Calculated properties

DFT (r2SCAN) gives AlGaPtRu (space group No. 216) a minimum Pt–Ga interatomic distance of 2.61 Å, a minimum Ru–Al interatomic distance of 2.61 Å and a minimum Ru–Ga interatomic distance of 2.61 Å.